HfTiCoIn in P4mm, -2% uniaxial strain along [110] / SOGGA / magnetic moment 0.21 μB/atom